C<sub>11</sub>H<sub>19</sub>Cl<sub>4</sub>N<sub>3</sub>O<sub>2</sub>Sn (P-1), 119Sn Mössbauer effect; r²SCAN+rVV10; isomer shift against CaSnO3 or SnO2 (Sn) 0.56 mm/s; quadrupole splitting (Sn) -0.22 mm/s; field gradient Vzz (Sn) 2.65 ×10²¹ V/m²; field gradient's asymmetry (Sn) 0.06
K<sub>3</sub>SnGe<sub>2</sub>Br<sub>9</sub> (P-3m1), 119Sn Mössbauer effect; r²SCAN+rVV10; isomer shift against CaSnO3 or SnO2 (Sn) 3.94 mm/s; quadrupole splitting (Sn) 0.11 mm/s; field gradient Vzz (Sn) -1.30 ×10²¹ V/m²; field gradient's asymmetry (Sn) 0.00
Sr<sub>2</sub>Zn<sub>3</sub>In<sub>4</sub>Sn (P-4m2), 119Sn Mössbauer effect; DFT (r2SCAN); isomer shift against CaSnO3 or SnO2 (Sn) 2.14 mm/s; quadrupole splitting (Sn) 0.75 mm/s; field gradient Vzz (Sn) -9.03 ×10²¹ V/m²; field gradient's asymmetry (Sn) 0.00
Ni<sub>2</sub>Zn<sub>3</sub>Sn<sub>2</sub> (P6<sub>3</sub>/mmc), 119Sn Mössbauer effect; DFT (r2SCAN); isomer shift against CaSnO3 or SnO2 (Sn) 1.76 mm/s; quadrupole splitting (Sn) 0.03 mm/s
YCoSn (P-62m), 119Sn Mössbauer spectrum; DFT (r2SCAN); isomer shift against CaSnO3 or SnO2 (Sn) 1.64 mm/s
NbVSn (I4mm), 119Sn Mössbauer effect; DFT (r2SCAN); isomer shift against CaSnO3 or SnO2 (Sn) 1.58 mm/s; quadrupole splitting (Sn) 0.88 mm/s; field gradient Vzz (Sn) -10.6 ×10²¹ V/m²; field gradient's asymmetry (Sn) 0.00
Sn2TaNbSe4 (P-6m2), 119Sn Mössbauer spectrum; DFT (r2SCAN); isomer shift against CaSnO3 or SnO2 (Sn) 3.13 mm/s; quadrupole splitting (Sn) -1.17 mm/s; field gradient Vzz (Sn) 14.1 ×10²¹ V/m²; field gradient's asymmetry (Sn) 0.00
La8Al2Sn (Immm), 119Sn Mössbauer spectrum; DFT (r2SCAN); isomer shift against CaSnO3 or SnO2 (Sn) 1.83 mm/s; quadrupole splitting (Sn) 0.68 mm/s; field gradient Vzz (Sn) -8.14 ×10²¹ V/m²; field gradient's asymmetry (Sn) 0.19
Sr<sub>12</sub>Ga<sub>6</sub>Sn (Im-3), 119Sn Mössbauer effect; DFT (r2SCAN); isomer shift against CaSnO3 or SnO2 (Sn) 1.88 mm/s; quadrupole splitting (Sn) 0.00 mm/s
C<sub>6</sub>H<sub>16</sub>Cl<sub>2</sub>P<sub>2</sub>Sn (P-1), 119Sn Mössbauer effect; r²SCAN+rVV10; isomer shift against CaSnO3 or SnO2 (Sn) 3.27 mm/s; quadrupole splitting (Sn) 1.94 mm/s; field gradient Vzz (Sn) -22.4 ×10²¹ V/m²; field gradient's asymmetry (Sn) 0.52
Nb3SnB2 (P63/mmc), 119Sn Mössbauer spectrum; DFT (r2SCAN); isomer shift against CaSnO3 or SnO2 (Sn) 1.93 mm/s; quadrupole splitting (Sn) 2.22 mm/s; field gradient Vzz (Sn) -26.8 ×10²¹ V/m²; field gradient's asymmetry (Sn) 0.00
Ag8Au2Sn (C2/m), 119Sn Mössbauer spectrum; DFT (r2SCAN); isomer shift against CaSnO3 or SnO2 (Sn) 2.13 mm/s; quadrupole splitting (Sn) 0.28 mm/s; field gradient Vzz (Sn) -3.33 ×10²¹ V/m²; field gradient's asymmetry (Sn) 0.27